Calculated properties

According to r2SCAN, the (011̄2) facet of dolomite (calcium magnesium carbonate) (C-terminated, with O beneath) has a position of filled surface states above the valence band edge of 0.57 eV and an isotropic surface stress f (tensile positive) of 0.5 N/m.